Simulation summary

the RPA on the bulk modulus (on r2SCAN's orbitals) run on MoZnAl₂ (I4/mmm, No. 139) finished: B0 (RPA) = 141 GPa